Simulation summary

- (2×2)-O_hcp/Ru(0001) at θ_O = 0.25, F atom (bonded to C; one of 3 alike) of intact adsorbed CF3COOH, adsorbate coverage of 0.99 per nm²: r²SCAN on r²SCAN+rVV10 geometries Bader charge of F (ground state) -0.65 e
- β-Si3N4(0001) with 6.0 NH2 and 6.0 NH per nm², F atom (in F5Mo; bonded to Mo; 4.0 Å above the adsorbate-free surface's top heavy atom) of reacted MoF6 (split into F5H2MoN (with NH2 from the slab, with no bond to the surface) and F (on Si)), coverage 0.67 per nm²: r²SCAN on r²SCAN+rVV10 geometries (remark: other products may be lower) Bader charge of F (ground state) -0.58 e